Simulation summary

a (011)-oriented orthorhombic La2LiHO3 surface (Immm, orthorhombic) (top layer LiH, then O and, on the other side, top layer O, then La) was studied in DFT-r2SCAN, where its avg. surface energy γ_s equals 0.88 J/m2 and its tensile surface stress averaged over both faces and all in-plane directions equals -0.1 N/m. Within DFT-r2SCAN, a (001)-oriented monoclinic PtAgTeO6 surface (C2/c, monoclinic) (top layer 3 O, then PtTe and, on the other side, top layer Ag, then 3 O) is found to have an avg. surface energy γ_s of 0.61 J/m2 and a tensile surface stress averaged over both faces and all in-plane directions of -0.8 N/m. a (10-11)-oriented rhombohedral Al8HfSc3 surface (R3m, rhombohedral) (top layer Sc, then 3 Al, Sc, Al and Hf and, on the other side, top layer Al, then Sc, 3 Al and Hf) was studied in DFT-r2SCAN, where its avg. surface energy γ_s equals 1.52 J/m2 and its tensile surface stress averaged over both faces and all in-plane directions equals 1.7 N/m. The (111) surface of Ti6AuGa (Pm-3) (ending in Au over 3 Ti and, on the other side, ending in 3 Ti over Ga) was studied in DFT-r2SCAN, where its avg. surface energy γ_s equals 2.10 J/m2 and its tensile surface stress averaged over both faces and all in-plane directions equals 1.4 N/m. Within DFT-r2SCAN, a (001)-oriented orthorhombic In4IrNiBa2 surface (Amm2, orthorhombic) (top layer a half layer of Ba, then 2 In and, on the other side, top layer a half layer of Ba, then Ba and 2 In) is found to have an avg. surface energy γ_s of 0.70 J/m2 and a tensile surface stress averaged over both faces and all in-plane directions of 0.6 N/m. Within DFT-r2SCAN, a (10-10)-oriented trigonal Pt2ScLaSi2 surface (P-3m1, trigonal) (top layer a half layer of LaSc, then PtSi) is found to have an avg. surface energy γ_s of 1.85 J/m2 and a tensile surface stress averaged over both faces and all in-plane directions of 0.6 N/m. a (110)-oriented tetragonal Fe5B3 surface (I4/mcm, tetragonal) (top layer 2 Fe, then Fe2B2 and, on the other side, top layer B, then Fe4B2) was studied in DFT-r2SCAN, where its avg. surface energy γ_s equals 2.83 J/m2 and its tensile surface stress averaged over both faces and all in-plane directions equals 3.7 N/m. a (11-1)-oriented monoclinic Zn2Si2SbAs3 surface (C2, monoclinic) (top layer ZnAs, then SiAs and, on the other side, top layer ZnSiSbAs, then SiAs) was studied in DFT-r2SCAN, where its avg. surface energy γ_s equals 0.72 J/m2, its lowest empty surface level below the bottom of the conduction band equals 0.55 eV and its tensile surface stress averaged over both faces and all in-plane directions equals 0.8 N/m.